Calculated properties

## CuSSe₂TlZr [Cmcm]
DFT-r2SCAN results
Cu–S nearest-neighbor distance: 2.32 angstrom
Cu–Se nearest-neighbor distance: 2.41 angstrom
Zr–S nearest-neighbor distance: 2.61 angstrom
Tl–S nearest-neighbor distance: 3.26 angstrom

## C₁₅H₁₅NO₂ [P1̄]
r2SCAN+rVV10 results
N 2p PDOS per atom integrated over occupied states: 3.3
occupied N 2p band center relative to the valence band maximum: -6.87 eV

## AuLa₂Pd₃Sn₂ [P3m1]
DFT-r2SCAN results
K0: 84 GPa

## K2Ni2(SO4)3 [P213]
r2SCAN+U results
electric field gradient (EFG) Vzz at sulfur nuclei: -0.72 ×10²¹ V/m²
EFG asymmetry parameter η at the S site: 0.79
absolute value of eQV_zz/h at the sulfur nucleus: 1.21 MHz
max. NQR freq. (S): 0.668 MHz

## C₁₄H₁₉NO [P2₁]
r2SCAN+rVV10 results
absolute value of eQV_zz/h at the nitrogen nucleus: 4.61 MHz
max. NQR freq. (N): 3.71 MHz

## IrPdZn₆ [Pmm2]
DFT-r2SCAN results
worst-axis ρ0λ: 24.8 ×10⁻¹⁶ Ω m²

## MgPd₂Sc [Fm3̄m]
DFT-r2SCAN results
interband ε2 at 3 eV: 6.9
interband ε2 at 5 eV: 9.2

## Cs₅I₆Rb [C2/m]
r2SCAN+rVV10 results
band gap pressure coefficient: 198 meV/GPa
calculated derivative of the band gap with respect to ln V: -2.24 eV
calculated dE_g^dir/d ln V: -2.24 eV
bulk modulus B: 11.3 GPa

## FH₅Na₆ [C2/m]
DFT-r2SCAN results
electron effective mass for density of states calculations: 1.1 mₑ
Nc at 300 K: 2.8e+19 per cm³
energy separation to the next conduction band: 0.91 eV
effective mass (holes): 1.9 mₑ
density of states effective mass of holes: 4.5 mₑ
Nv at 300 K: 2.4e+20 per cm³

## ScNiAs [Pnma]
DFT-r2SCAN results
Ni–As nearest-neighbor distance: 2.41 angstrom
Sc–As nearest-neighbor distance: 2.72 angstrom

## Fr2H2Po [C2/c]
r2SCAN+rVV10 shifted to the HSE06 gap results
optical absorption edge at 1 μm⁻¹ (direct transitions only): 3.07 eV
calculated absorption edge offset above Eg: 0.42 eV
optical absorption edge at 10 μm⁻¹ (direct transitions only): 3.17 eV
direct absorption coefficient at 589 nm: 0.00 per μm
limiting efficiency of a 0.5-micrometre-thick solar cell based on the direct absorption spectrum: 3.6 %

## CaRhZn₄ [Pmma]
DFT-r2SCAN results
average Ca Bader charge: 1.35 e
average Rh Bader charge: -1.04 e
average Zn Bader charge: -0.08 e